First-principles data

Pt_2/InP(110) (clean surface), lowest form found, including any reaction with the surface / r2SCAN+rVV10 (remark: may include a change of the surface itself; an atom lies within the surface; it reacts with the surface, and a lower structure may well be missing) / minimum Pt-Pt interatomic distance in the cluster: 2.68 Å / shortest distance to a surface P atom: 2.26 Å / overall charge state of the cluster from Bader charge analysis: -0.98 e / Hirshfeld-partitioned net spin moment on the supported cluster: 0.0 Bohr magnetons / metal–support adhesion energy of the whole cluster, with the free cluster held in its adsorbed shape (positive if bound): 8.77 eV